Simulation summary

p(2×2) buckled-dimer reconstruction of clean Si(100), band of the symmetric C-H stretch of CH3 bonded to Si (3 modes per cell) at the reacting site after the step SiMe3(NMe2) → SiMe3* + NMe2*, 1.2 nm² surface cell by r²SCAN+rVV10 (remark: the product may have lower forms) → harmonic band position averaged over modes with intensities as weights 2998 cm⁻¹, anharmonicity-corrected wavenumber (Morse model) 2868 cm⁻¹, ω$_{harm}$ (D in place of H) 2153 cm⁻¹
Q³ α-cristobalite SiO$_2$(101) surface (4.9 SiOH nm⁻²), band of the Si-O stretch of O bonded to Hf and Si (one mode per cell) at the reacting site after the step O-H* + Hf(NEtMe)4 → O-Hf(NEtMe)3* + HNEtMe, 1.6 nm² surface cell by rev-vdW-DF2 (remark: such values missed their lab check in r2SCAN+rVV10; the product may have lower forms) → harmonic frequency ω 1030 cm⁻¹
β-Si$_3$N$_4$(0001) covered with NH$_2$ (6.0 nm⁻²) and NH (6.0 nm⁻²), band of the twist of CH2 bonded to two C (one mode per cell) at the reacting site after the step N-H* + Si(nPr)Cl3 → N-Si(nPr)Cl2* + HCl, 1.5 nm² surface cell by rev-vdW-DF2 (remark: such values missed their lab check in r2SCAN+rVV10; the product may have lower forms) → harmonic frequency ω 1292 cm⁻¹
baddeleyite-type HfO$_2$, pair made of a Lu-on-Hf substitution and a Si-on-Hf substitution, charge -1, C1 symmetry, local vibrational mode: the 2nd highest of 2, mainly a stretch of O-Si by PBEsol at r²SCAN's lattice (remark: its lab check passed, but had no case like this; may lie within the host's longitudinal optical band) → harmonic frequency ω 831 cm⁻¹
bixbyite In$_2$O$_3$, H interstitial, charge +1, C1 symmetry, local vibrational mode: the 2nd highest of 4, a bend or wag of H across its bond to O by PBEsol at r²SCAN's lattice → harmonic frequency ω 1021 cm⁻¹
hydroxylated α-Al2O3(0001), with 15.3 bridging OH per nm², band of the O-H stretch of hydrogen-bonded OH bonded to two Al (the 2nd highest in wavenumber of 3 such; one mode per cell) at the reacting site after the step O-H* + SiMe3Cl → O-SiMe3* + HCl, 1.4 nm² cell by DFT-PBEsol (remark: such values missed their lab check in r2SCAN+rVV10; the product may have lower forms) → harmonic frequency ω 3577 cm⁻¹